{"compound": "adsorbed CH3CCH3 on N/Ti-terminated TiN(100)", "method": "rev-vdW-DF2", "closest C(ads)–N(surf) contact [Å]": 1.49, "closest C(ads)–Ti(surf) contact [Å]": 2.20, "maximum C–H bond distance in the adsorbate [Å]": 1.11, "length of the C–C bond in the adsorbed state [Å]": 1.53}
{"compound": "CHCHC adsorbed on the nitrogen-terminated (10-11) face of epsilon-phase TaN", "method": "rev-vdW-DF2", "closest C(ads)–N(surf) contact [Å]": 1.45, "closest C(ads)–Ta(surf) contact [Å]": 2.07, "longest C-C bond length in the adsorbate [Å]": 1.49, "d_C–H of the adsorbed species [Å]": 1.10}